Simulation summary

PBE predicts that a sheet of SnO (-2% biaxial strain in its plane) has a min. optical phonon freq. at Γ (imag. as negative) of 107.1 1/cm.